Task: estimate the r2SCAN with HSE06 band edges result for the point defect O(S) in rhombohedral MgS (magnesium sulfide) [#160] (under growth conditions most conducive to the defect, on the 3a site at (0, 0, 0.53)).
Answer: formation energy with the Fermi level at midgap 1.06 eV

Q: What does r2SCAN with HSE06 band edges give for the point defect Al(Zn) in tetragonal ordered Cd0.2Zn0.8O [#119] (site 4e, (x, y, z) = (0, 0, 0.39), μ limit with the lowest defect E_form) (remark: Its formation energy is below zero at every Fermi level, so either the crystal takes up this defect in bulk, or a competing phase that would limit it isn't listed)?
A: The formation energy with the Fermi level at midgap is -1.05 eV.

Q: What does r2SCAN with HSE06 band edges give for Au on Ag's site in AgAuO2 [P21/c] (in equilibrium with the phases into which the crystal would decompose) (remark: further charges may be stable)?
A: The formation energy with the Fermi level at midgap is 0.46 eV.

Q: What does r2SCAN with HSE06 band edges give for O vacancy in Sr6Al7O16F [I-42d] (site 16e at 0.07 0.19 0.31, in the growth that favours it most) (remark: further charges may be stable)?
A: The formation energy with the Fermi level at midgap is -2.59 eV.

Task: estimate the r2SCAN with HSE06 band edges result for the point defect Zr(La) in tetragonal LaNbO4 (lanthanum niobate) [#88] (in the growth limit that most favours this defect) (remark: further charges may be stable).
Answer: formation energy with the Fermi level at midgap -0.21 eV

Task: estimate the r2SCAN with HSE06 band edges result for S on Cd's site in Cd3BeS4 [P-43m] (in the growth that favours it most) (remark: further charges may be stable).
Answer: formation energy with the Fermi level at midgap 1.72 eV

Task: estimate the r2SCAN+rVV10 with HSE06 band edges result for the point defect H(i) in tetragonal AgGaTe2 (silver gallium telluride) [#122] (in the growth limit that most favours this defect).
Answer: formation energy with the Fermi level at midgap 1.90 eV

Task: estimate the r2SCAN with HSE06 band edges result for O on N's site in Be2PN3 [Cmc21] (site 8b at 0.16 0.17 0.38, in the growth that favours it most) (remark: further charges may be stable).
Answer: formation energy with the Fermi level at midgap 1.21 eV